formula	space group	theory	distance to the convex hull [meV/atom]	cohesive energy E_c [eV/atom]	mass per unit volume [g/cm³]	SOC-corrected formation energy [eV/atom]
LiEu4(CN2)3I3	P63/mmc	r2SCAN meta-GGA	0.0	5.04	5.52	-1.171